compound	symmetry	method	calculated E_gap [eV]
Cs3In3(PO4)4	C2/c	r²SCAN	4.04
MgBeH4	I4_1/amd	r²SCAN	4.58